[HSE06] amorphous Al2O3 on amorphous InGaZnO4, O atom (bonded to 1 H at 0.96 Å, 1 Zn at 2.20 Å and 1 In at 2.21 Å; bonded to the added H; 4.7 Å into the amorphous InGaZnO4 from the interface) at a Ga vacancy with added 2 H (charge -1; 2.3 Å into the amorphous InGaZnO4 from the interface) in a stack (remark: one small model of the interface; includes a wider rearrangement of the stack; an unsure alignment; the passivant doesn't stay bonded at the defect): intrinsic-atomic-orbital (IAO) charge of O (ground state) = -0.85 e
[HSE06] a-Al2O3-coated a-SiO2, O atom (bonded to 3 Al at 1.74 to 1.84 Å; 2.1 Å from the defect's centre; 1.8 Å into the amorphous Al2O3 from the interface) at an O vacancy (charge 0; 0.5 Å into the amorphous Al2O3 from the interface) in a stack (remark: one small model of the interface): intrinsic-atomic-orbital (IAO) charge of O (ground state) = -0.91 e
[HSE06] amorphous Al2O3 on the (-201) surface of β-Ga2O3, O atom (bonded to 3 Al at 1.76 to 1.84 Å; 2.4 Å from the defect's centre; 1.0 Å into the amorphous Al2O3 from the interface) at an O vacancy (charge 0; 1.9 Å into the amorphous Al2O3 from the interface) in a stack (remark: one small model of the interface; the glass has partly ordered): intrinsic-atomic-orbital (IAO) charge of O (ground state) = -0.91 e
[HSE06] SiO2 on Si0.75Ge0.25(110) strained to Si, O atom (bonded to 2 Si at 1.61 Å with an angle of 146°; 3.5 Å from the defect's centre; 5.0 Å into the amorphous SiO2 from the interface) at an O vacancy (charge 0; 3.4 Å into the amorphous SiO2 from the interface) in a stack (remark: one small model of the interface): intrinsic-atomic-orbital (IAO) charge of O (ground state) = -0.93 e
[HSE06] HfO2/SiO2 dielectric stack on the (001) surface of Si0.75Ge0.25 constrained in plane to the Si lattice constant, O atom (bonded to 2 Si at 1.65 to 1.66 Å with an angle of 144°; 5.8 Å from the defect's centre; 0.1 Å into the Si0.75Ge0.25 from the Si0.75Ge0.25/SiO2 interface at the channel's upper face) at interstitial H (charge 0; spin moment 1 μB; 1.4 Å into the amorphous SiO2 from the Si0.75Ge0.25/SiO2 interface at the channel's upper face) in a stack (remark: one small model of the interface; the alloy is an ordered stand-in): intrinsic-atomic-orbital (IAO) charge of O (ground state) = -0.89 e
[HSE06] HfO2-on-SiO2 dielectric stack on the (001) surface of silicon, O atom (bonded to 1 Si at 1.60 Å and 1 Hf at 1.97 Å with an angle of 128°; 2.3 Å from the defect's centre; at the SiO2/HfO2 interface nearest the channel's upper face) at an O vacancy (charge 0; 0.1 Å into the amorphous SiO2 from the SiO2/HfO2 interface nearest the channel's upper face) in a stack (remark: one small model of the interface): intrinsic-atomic-orbital (IAO) charge of O (ground state) = -0.83 e
[HSE06] Al2O3 on cation-terminated In0.5Ga0.5As(001), O atom (bonded to 1 Si at 1.57 Å and 1 Al at 1.90 Å with an angle of 151°; bonded to the added Si; 0.4 Å into the amorphous Al2O3 from the interface) at a Ga dangling bond (backed by two As and one O) with Si in place of the Ga (charge +2; 0.9 Å into the In0.5Ga0.5As from the interface) in a stack (remark: one small model of the interface; the alloy is an ordered stand-in; includes a wider rearrangement of the stack; the defect has rebonded away from its first site): intrinsic-atomic-orbital (IAO) charge of O (ground state) = -0.83 e
[HSE06] GeO2 film on the Ge(001) substrate, O atom (bonded to 1 H at 0.99 Å and 2 Ge at 1.88 to 1.90 Å; bonded to the added H; 4.8 Å into the amorphous GeO2 from the interface) at interstitial H (charge +1; 3.8 Å into the amorphous GeO2 from the interface) in a stack (remark: one small model of the interface): intrinsic-atomic-orbital (IAO) charge of O (ground state) = -0.71 e
[HSE06] Al0.25Ga0.75N(0001) with an overlayer of Al2O3, added O atom (bonded to 1 Al at 1.81 Å and 2 Ga at 1.93 to 1.94 Å; 1.2 Å into the Al0.25Ga0.75N from the interface at the N face (000-1) of Al0.25Ga0.75N) at an N dangling bond (backed by two Ga and one Al) with O in place of the N (charge 0; 1.2 Å into the Al0.25Ga0.75N from the interface at the N face (000-1) of Al0.25Ga0.75N) in a stack (remark: one small model of the interface; the glass has partly ordered): intrinsic-atomic-orbital (IAO) charge of O (ground state) = -0.79 e
[HSE06] SiO2 on 4H-SiC(11-20), O atom (bonded to 3 Si at 1.79 to 1.84 Å; 0.3 Å from the defect's centre; 1.0 Å into the 4H-SiC from the interface) at a C vacancy (charge +2; 0.8 Å into the 4H-SiC from the interface) in a stack (remark: one small model of the interface; atoms move off their sites): intrinsic-atomic-orbital (IAO) charge of O (ground state) = -0.80 e
[HSE06] a-SiO2/a-InGaZnO4 stack (model 2), O atom (bonded to 1 O at 1.19 Å; 2.9 Å from the defect's centre; 1.6 Å into the amorphous InGaZnO4 from the interface) at a Ga vacancy with added H (charge +2; spin moment 2 μB; 2.2 Å into the amorphous InGaZnO4 from the interface) in a stack (remark: one small model of the interface; includes a wider rearrangement of the stack; atoms move off their sites): intrinsic-atomic-orbital (IAO) charge of O (ground state) = 0.10 e
[HSE06] SiO2 on the polar faces of GaN, O atom (bonded to 2 Si at 1.60 to 1.64 Å with an angle of 157°; 2.2 Å from the defect's centre; 3.1 Å into the amorphous SiO2 from the interface at the Ga face (0001) of GaN) at an O vacancy (charge 0; 2.5 Å into the amorphous SiO2 from the interface at the Ga face (0001) of GaN) in a stack (remark: one small model of the interface): intrinsic-atomic-orbital (IAO) charge of O (ground state) = -0.91 e
[HSE06] SiO2 film on the Si(001) substrate, O atom (bonded to 2 Si at 1.59 to 1.63 Å with an angle of 143°; 3.9 Å from the defect's centre; 0.2 Å into the Si from the interface) at C on Si's site with added H (charge -1; 3.8 Å into the Si from the interface) in a stack (remark: one small model of the interface): intrinsic-atomic-orbital (IAO) charge of O (ground state) = -0.93 e
[HSE06] Al2O3 on Si(001), O atom (bonded to 3 Al at 1.79 to 1.85 Å; 2.3 Å from the defect's centre; 2.7 Å into the amorphous Al2O3 from the interface) at an O vacancy (charge +2; 2.8 Å into the amorphous Al2O3 from the interface) in a stack (remark: one small model of the interface; includes a wider rearrangement of the stack): intrinsic-atomic-orbital (IAO) charge of O (ground state) = -0.89 e